Calculated properties

Cd2TaO3(BO3) in Cmcm
functional: r2SCAN meta-GGA
density: 6.91 g/cm³
energy above competing phases: 135 meV/atom
cohesive energy: 5.50 eV/atom

Cs3Sr2CaBi3 in Pmmn
functional: r²SCAN+rVV10
density: 4.81 g/cm³
energy above competing phases: 5 meV/atom
cohesive energy: 2.70 eV/atom

manganese monogermanide (MnGe) in P6_3/mmc
functional: r2SCAN meta-GGA
density: 6.51 g/cm³
energy above competing phases: 30 meV/atom
cohesive energy: 3.68 eV/atom
states at Fermi level: 0.27 per eV per atom

CaSiN2 in I-42d
functional: r2SCAN meta-GGA
density: 3.33 g/cm³
energy above competing phases: -50 meV/atom
cohesive energy: 5.51 eV/atom